First-principles data

formula  case  method  remark  result
aqueous acid attack by H3O⁺ on cluster-modeled SiBN (Si(NH2)3-NHBH2) with hydrolytic Si-N bond rupture  3 further explicit waters, etchant at 1 mol/L, associative path  DLPNO-CCSD(T)/CBS//B3LYP-D4 plus ωB97M-V/SMD solvation  this method missed its lab check  Gibbs energy of the reactant complex relative to the separated reactants (25 °C) -17.4 kJ/mol; Gibbs energy of the first transition state relative to the separated reactants (Si-O forms, 25 °C) 2.9 kJ/mol; Gibbs energy of the first intermediate relative to the separated reactants (adduct, 25 °C) -25.3 kJ/mol; Gibbs energy of the second transition state relative to the separated reactants (3 H transfers, 25 °C) 4.7 kJ/mol; Gibbs energy of the second intermediate relative to the separated reactants (adduct, 25 °C) -80.7 kJ/mol; Gibbs energy of the third transition state relative to the separated reactants (Si-O forms and 2 H transfers, 25 °C) -10.4 kJ/mol
the aqueous cleavage of the Ga-As bond of Ga(OH)2(H2O)-AsH2 (a cluster model of GaAs) by water (helped by NH3)  3 further explicit waters, etchant at 1 mol/L, hydrolysis  LC-ωPBE-D3(BJ)/SMD//B3LYP-D4  this method missed its lab check; includes the metal's uptake of water; the metal may hold too few waters  Gibbs energy of the reactant complex relative to the separated reactants (25 °C) -19.5 kJ/mol; Gibbs energy of the first transition state relative to the separated reactants (H transfer, 25 °C) 50.1 kJ/mol; Gibbs energy of the product complex relative to the separated reactants (25 °C) -19.1 kJ/mol